We ran r2SCAN on O-deficient, N-doped tetragonal HfO2 (P42/nmc) with 3.12% N on anion sites and 1.56% compensating vacancies on O sites (in-plane lattice fixed to that of the (001)-oriented polar phase under 0% biaxial strain, own lowest-energy orientation, Hf32O61N2 supercell) (remark: the same calculation in r2SCAN+rVV10 missed its lab check; the tetragonal cell is distorted, and is tetragonal only on average) and found that its energy relative to the polar Pca21 film is 59.8 meV per formula unit.

When Cl on O's site in amorphous In-Ga-Zn oxide (In:Ga:Zn = 3:1:1) (at an O site originally bonded to Ga at 1.83 Å, In at 2.07 Å, In at 2.20 Å) is calculated with HSE06 (relaxed in HSE06) (remark: a learned potential made the glass; not checked against measurements; one site in one model; one of its charges may have a lower form; includes a lasting rearrangement of the glass), the transition level below conduction band (+1/-1) is -1.37 eV.

When cyclo[CH2CH2CH2CH2CH2CH2CHCH](ads) on Ir(100) is calculated with detailed balance with unit sticking on optB88-vdW//rev-vdW-DF2 (remark: the same calculation in rev-vdW-DF2 missed its lab check on binding energies), the log10 of the desorption rate constant in s⁻¹ (200 °C) is -3.2, the log10 of the desorption rate constant in s⁻¹ (300 °C) is 0.5 and the log10 of the desorption rate constant in s⁻¹ (400 °C) is 3.1.

We ran HSE06 on r²SCAN geometries on one Sn interstitial in porous carbon-doped oxide (SiCOH) with a methyl-to-Si ratio of 2/3 (+1 charge state, Fermi level at the middle of the gap, averaged over supercells using the most stable site in each) (remark: not checked against measurements; the glass is a bond-switching model) and found that its solution energy (against a free Sn atom) is -0.88 eV.